Computed values

| crystal | space group | functional | net magnetization [μB/atom] |
|---|---|---|---|
| orthorhombic CuLa$_4$N$_2$ | Cmcm | r²SCAN | 0.13 |